Simulation summary

[LAK on r2SCAN geometries] amorphous In-Ga-Zn oxide (In:Ga:Zn = 2:1:1), O atom (bonded to 2 In and 1 Ga; 3.18 Å from the defect) at an O vacancy with one H 3.7 Å away (charge -1; as H on metal; the missing O was bonded to 1 In, 1 Ga and 1 Zn; the metals nearest to the vacant site are In at 2.2 Å, In at 2.6 Å, Ga at 3.3 Å, Zn at 3.6 Å and Ga at 3.8 Å) (remark: such values missed their lab check; a learned potential made the glass; it may ionize in a larger cell; metals trap two of the electrons, and in HSE06 such forms are almost never as stable as charge +1; includes a lasting rearrangement of the glass): quadrupole coupling C_Q of ¹⁷O = 4.19 MHz
[a mean-field microkinetic model on r2SCAN+rVV10//rev-vdW-DF2 (worse than guessing on published processes)] thermal ALD of W on W(110) from WBr5, then Si2H6, doses: 10 Pa for 2 s then 100 Pa for 10 s, with 5 s purges (remark: this model missed its lab check; near this end, a gap in growth may be false, as a full layer can jam in the model): lowest temperature of the ALD window (scanned from 50 to 400 °C) = 225 °C